DFT results

InAlPSb in No. 26 | r2SCAN meta-GGA | longitudinal speed of sound in a polycrystal: 4.843 km/s | transverse speed of sound in a polycrystal: 2.707 km/s | elastic Debye temperature: 298.6 K
TiTaNbCo in No. 216 | MACE-MPA-0 (machine-learned potential) | longitudinal speed of sound in a polycrystal: 5.253 km/s | transverse speed of sound in a polycrystal: 2.422 km/s | elastic Debye temperature: 324.9 K
ZnTiH6 in No. 225 | vdW-DF (remark: doubtful: the cell is unstable against strain in DFT) | longitudinal speed of sound in a polycrystal: 5.753 km/s | transverse speed of sound in a polycrystal: 3.067 km/s | elastic Debye temperature: 444.4 K
Y3InN in No. 221 | r2SCAN meta-GGA | longitudinal speed of sound in a polycrystal: 5.606 km/s | transverse speed of sound in a polycrystal: 3.441 km/s | elastic Debye temperature: 402.0 K
Co7Ag in Fm-3m | MACE-MPA-0 (machine-learned potential) | longitudinal speed of sound in a polycrystal: 5.719 km/s | transverse speed of sound in a polycrystal: 3.103 km/s | elastic Debye temperature: 452.2 K
Sc4SiTe3 in No. 221 | MACE-MPA-0 (machine-learned potential) | longitudinal speed of sound in a polycrystal: 4.736 km/s | transverse speed of sound in a polycrystal: 2.752 km/s | elastic Debye temperature: 314.0 K
WNi3 in No. 223 | EAM (force field) | longitudinal speed of sound in a polycrystal: 4.321 km/s | transverse speed of sound in a polycrystal: 1.532 km/s | elastic Debye temperature: 223.8 K
BaSrLuFeO6 in No. 216 | MACE-MPA-0 (machine-learned potential) | longitudinal speed of sound in a polycrystal: 5.531 km/s | transverse speed of sound in a polycrystal: 3.052 km/s | elastic Debye temperature: 423.0 K
Ta3WC4 in No. 221 | PET-MAD-S 1.6 (machine-learned potential) | longitudinal speed of sound in a polycrystal: 5.754 km/s | transverse speed of sound in a polycrystal: 3.222 km/s | elastic Debye temperature: 481.8 K
Hf6ScGaN in F-43m | PET-OMat-S (machine-learned potential) | longitudinal speed of sound in a polycrystal: 4.077 km/s | transverse speed of sound in a polycrystal: 2.157 km/s | elastic Debye temperature: 266.7 K
PdSi in No. 221 | DFT (PBEsol) | longitudinal speed of sound in a polycrystal: 5.133 km/s | transverse speed of sound in a polycrystal: 1.920 km/s | elastic Debye temperature: 270.2 K
MnFeRhGe in No. 216 | MACE-MPA-0 (machine-learned potential) | longitudinal speed of sound in a polycrystal: 5.519 km/s | transverse speed of sound in a polycrystal: 2.738 km/s | elastic Debye temperature: 388.6 K